| Formula | Space group | Case | Theory | Remark | Result |
|---|---|---|---|---|---|
| orthorhombic-phase (100) Hf0.5Zr0.5O2 on top of a-SiO2 | - | O atom (bonded to 2 Hf at 2.03 to 2.34 Å and 1 Zr at 2.19 Å; 2.9 Å into the orthorhombic Hf0.5Zr0.5O2 from the interface) in a stack | HSE06 ΔSCF | atoms' shifts narrowly missed their lab check; one small model of the interface; the alloy is an ordered stand-in | O 1s core-electron binding-energy shift ΔEb against the site-averaged value inside orthorhombic Hf0.5Zr0.5O2 -0.41 eV |
| a-Al2O3/a-In3GaZn2O8 stack | - | O atom (bonded to 1 H at 0.98 Å, 1 Al at 1.97 Å and 1 In at 2.06 Å; bonded to the added H; 2.0 Å into the amorphous In3GaZn2O8 from the interface) at an O vacancy with added H (charge +3; 2.2 Å into the amorphous In3GaZn2O8 from the interface) in a stack | HSE06 ΔSCF | atoms' shifts narrowly missed their lab check; one small model of the interface; includes a wider rearrangement of the stack; atoms move off their sites; the passivant doesn't stay bonded at the defect | ΔEB(O 1s) referenced to the average line position inside the a-In3GaZn2O8 layer without the defect 2.50 eV |
| amorphous indium gallium zinc oxide with an atomic ratio of In:Ga:Zn = 1:3:2 | - | O atom (neighbours Ga at 1.84 Å (which has 4 O), Ga at 1.92 Å (3 O), In at 2.14 Å (5 O); 3.29 Å from the defect) at an O vacancy holding one H (charge -1; as H on metal; the missing O was bonded to 3 Ga; nearest metals Ga at 1.6 Å, Ga at 1.8 Å, Ga at 2.1 Å, Ga at 3.4 Å and Ga at 3.6 Å) | r²SCAN ΔSCF | not checked against measurements; a learned potential made the glass; metals trap two of the electrons, and in HSE06 such forms are almost never as stable as charge +1; without the cell's charged background, about 0.2 eV higher per unit of positive charge | O 1s core-level shift (CLS) from the mean O binding energy in the pristine film -0.25 eV |
| ordered Hf0.5Zr0.5O2 | Pc, no. 7 | Ga–H defect pair (Ga_Hf–H_i), polar orthorhombic phase, Hf and Zr in alternate (001) planes, charge 0, atom: O with 1 Hf at 2.05 Å and 2 Zr at 2.06 to 2.18 Å, 1.8 Å from the defect | HSE06 ΔSCF on r²SCAN geometries | such values missed their lab check | O 1s BE shift referenced to the same crystallographic site in the pristine host -0.41 eV; O 1s core-level shift with respect to the site-averaged pristine bulk value -0.16 eV |
| Al2O3 on Al0.25Ga0.75N(0001) | - | O atom (bonded to 3 Al at 1.76 to 1.86 Å; 2.9 Å from the defect's centre; 1.3 Å into the amorphous Al2O3 from the interface at the N face (000-1) of Al0.25Ga0.75N) at an O vacancy (charge 0; 3.9 Å into the amorphous Al2O3 from the interface at the N face (000-1) of Al0.25Ga0.75N) in a stack | r²SCAN ΔSCF on HSE06 geometries | atoms' shifts narrowly missed their lab check; one small model of the interface; the glass has partly ordered | ΔEB(O 1s) referenced to the average line position inside the a-Al2O3 layer without the defect 0.24 eV |
| (110) silicon with a nitrided SiO2 dielectric | - | O atom (bonded to 2 Si at 1.61 to 1.68 Å with an angle of 148°; 3.4 Å from the defect's centre; 0.5 Å into the amorphous SiO2 from the interface) at a Si dangling bond (backed by three Si, a centre of the Pb family) (charge -1; 0.6 Å into the Si from the interface) in a stack | HSE06 ΔSCF | atoms' shifts narrowly missed their lab check; one small model of the interface | ΔEB(O 1s) referenced to the average line position inside the a-SiO2 layer without the defect -1.25 eV |
| amorphous In-Ga-Zn oxide (In:Ga:Zn = 2:2:1) | - | O atom (neighbours Ga at 1.90 Å (which has 3 O), In at 2.14 Å (5 O), In at 2.14 Å (5 O); 2.89 Å from the defect) at interstitial H (charge -1; as H on metal; nearest metals Ga at 1.6 Å, In at 2.5 Å, Zn at 3.3 Å, Zn at 3.3 Å and In at 3.3 Å) | LAK ΔSCF on r²SCAN geometries | not checked against measurements; a learned potential made the glass; usually not the lowest form at this charge; without the cell's charged background, about 0.2 eV higher per unit of positive charge | O 1s core-level shift (CLS) from the mean O binding energy in the pristine film -0.38 eV |
| am-SiO2 with a surface OH concentration of 4.1 per nm² | - | O atom (bonded to C and Ti, and to Si of the surface) of intact adsorbed Ti(OMe)4, coverage 0.69 per nm² | r²SCAN ΔSCF on r²SCAN+rVV10 geometries | not checked against measurements; one small patch, and a learned potential made the glass; the surface is metastable, as it has a lower form | core-level O 1s binding-energy shift (relative to O bonded to C and Ti in gaseous Ti(OMe)4) 1.55 eV; initial-state part of the O 1s shift (relative to O bonded to C and Ti in gaseous Ti(OMe)4) 1.83 eV; final-state (screening) part of the O 1s shift (relative to O bonded to C and Ti in gaseous Ti(OMe)4) -0.28 eV |
| a-InGaZnO4 model prepared by cooling at 270 K/ps | - | O atom (neighbours Ga at 1.86 Å (which has 4 O), In at 2.08 Å (5 O), Zn at 2.24 Å (6 O), In at 2.30 Å (4 O); 3.53 Å from the defect) at an O vacancy holding one H (charge -1; as H on metal; the missing O was bonded to 2 In, 1 Ga and 1 Zn; nearest metals In at 1.9 Å, Ga at 1.9 Å, Zn at 2.0 Å, In at 2.7 Å and Ga at 3.6 Å) | LAK ΔSCF on r²SCAN geometries | not checked against measurements; a learned potential made the glass; it may ionize in a larger cell; metals trap two of the electrons, and in HSE06 such forms are almost never as stable as charge +1; without the cell's charged background, about 0.2 eV higher per unit of positive charge | O 1s core-level shift (CLS) from the mean O binding energy in the pristine film 0.04 eV |
| (110) surface of molybdenum with a 2×1 superstructure of oxygen in threefold hollows at half-monolayer coverage | - | O atom (bonded to H and O, and to Mo of the surface; donating an H bond to O) of intact adsorbed H2O2, coverage 0.89 per nm² | r²SCAN ΔSCF on r²SCAN+rVV10 geometries | not checked against measurements; at best metastable, as a reacted form is lower | shift in oxygen 1s binding energy from that of oxygen bonded to hydrogen and oxygen in H2O2 vapour, once the work function of the surface without the adsorbate is added -2.65 eV; initial-state part of the O 1s shift (relative to O bonded to H and O in gaseous H2O2, after adding the adsorbate-free surface's work function) 2.55 eV; final-state (screening) part of the O 1s shift (relative to O bonded to H and O in gaseous H2O2, after adding the adsorbate-free surface's work function) -5.20 eV |
| HfO2 on (001) Si with a nitrided SiO2 IL | - | O atom (bonded to 2 Si at 1.65 to 1.67 Å and 1 Hf at 2.49 Å; 2.7 Å into the amorphous SiO2 from the SiO2/HfO2 interface nearest the channel's lower face) in a stack | PBEsol ΔSCF on HSE06 geometries | atoms' shifts narrowly missed their lab check; one small model of the interface | O 1s binding energy minus its mean inside the amorphous SiO2 on the top side of the channel 1.07 eV; initial-state term of the O 1s XPS chemical shift, measured from the mean peak position within the amorphous SiO2 layer on the upper channel surface 1.19 eV; final-state (FS) part of the oxygen 1s photoemission shift, measured from the average line inside the amorphous SiO2 atop the channel -0.12 eV |
| Si4O5N2/Si(001) interface | - | O atom (bonded to 1 B at 1.37 Å and 1 Si at 1.68 Å with an angle of 150°; bonded to the added B; 0.7 Å into the amorphous Si4O5N2 from the interface) at a Si dangling bond (backed by two N and one O) with B in place of the Si (charge 0; 1.6 Å into the amorphous Si4O5N2 from the interface) in a stack | PBEsol ΔSCF on HSE06 geometries | atoms' shifts narrowly missed their lab check; one small model of the interface | ΔEB(O 1s) referenced to the average line position inside the a-Si4O5N2 layer without the defect -0.55 eV; ΔE_init(O 1s) relative to the mean binding energy inside defect-free a-Si4O5N2 0.35 eV; screening contribution to the O 1s binding-energy shift with respect to the average inside the a-Si4O5N2 without the defect -0.90 eV |